Computed values

beta-LiAsSe2; r²SCAN+rVV10; total (electronic + ionic) dielectric constant: 17.3
MgCdBr4 [R-3m]; HSE06 hybrid DFT; calculated bandgap energy: 4.45 eV